Simulation summary

According to transition-state theory on rev-vdW-DF2//r²SCAN+rVV10, (diethylamino)trimethylsilane adsorbed on bare (111) face of copper (0.88 nm² cell) (remark: this method missed its lab check on desorption) has an Ea(molecular desorption, 250 °C) in the Arrhenius rate law of 0.62 eV, a common logarithm of k_des in s⁻¹ for the molecularly adsorbed species leaving intact at 150 °C of 10.2, a common logarithm of k_des in s⁻¹ for the molecularly adsorbed species leaving intact at 250 °C of 11.6 and a common logarithm of k_des in s⁻¹ for the molecularly adsorbed species leaving intact at 350 °C of 12.6. At the hybrid DFT (HSE06) level, a Si-for-Al substitution in wurtzite AlN in P63mc (charge 0, spin 1/2, about Cs symmetry, nucleus: Al with 4 N at 1.88 to 1.95 Å, 2.85 Å from the atom with the most spin, mean of 2 alike) (remark: this charge is never the stable one; the isotropic part lacks core polarization) shows a ²⁷Al Fermi contact coupling A_iso of 9.30 MHz and an axial part b of the aluminum-27 hyperfine interaction (A∥ = A_iso + 2b) of 8.13 MHz. According to ωB97M-V//ωB97X-D3(BJ), the reaction CoCl2(NH2)(g) + e⁻ → CoCl(NH2)⁻(g) + Cl(g) (remark: not checked against measurements) has a thermochemical threshold Eth(0 K) of 0.39 eV. At the HSE06 on r²SCAN geometries level, an In atom (bonded to 4 O and 2 H; to 5 O without the defect; 2.05 Å from the defect) at an O vacancy holding two H (charge 0; as two H on metals; the missing O was bonded to 2 In and 1 Ga; nearest metals Ga at 1.8 Å, In at 2.1 Å, In at 2.4 Å, Ga at 3.4 Å and Zn at 3.5 Å) in amorphous In-Ga-Zn oxide (In:Ga:Zn = 3:1:2) (remark: such values missed their lab check, which had only other elements; a learned potential made the glass) shows a ¹¹⁵In quadrupolar coupling constant C_Q of 108 MHz.